With r2SCAN+rVV10, we obtain for the band of the twist of SiH2 bonded to two Si (mixed with the motion of the slab's own bonds; one mode per cell) at the reacting site after the step SiH2(g) → SiH2* (at the two atoms of one dimer (bare Si and bare Si)) on clean Si(001)-(2×1) surface (lateral cell size 2.4 nm²) (remark: not checked against measurements; this method's intensities are noisy on Si and Ge, and weak ones by twofold or more; the product may have lower forms) an infrared band strength per cell for out-of-plane polarisation of 0.0 km/mol.
With GGA-PBEsol, we obtain for the band of the scissor of NH2 bonded to Si (7 modes per cell) at the reacting site before the step N-H* + HfCl4 → N-HfCl3* + HCl on α-cristobalite SiO2(101) with 4.9 NH2 per nm² (1.6 nm² cell) (remark: not checked against measurements; one of several forms of this termination) an infrared band strength per cell for out-of-plane polarisation of 140 km/mol.